DFT results

bare Mo(110), reaction C5H7O2* + H2 → Hacac + H* at a full inhibitor layer of acetylacetone (enol) (bound by Hacac → C5H7O2* + ½ H2; 3.3 per nm²), 1.54 nm² cell by r2SCAN+rVV10 → lower bound for the imaginary normal-mode frequency of the first-order saddle point 807 cm⁻¹, zero-point energy correction to the transition-state energy relative to the separated reactants 0.10 eV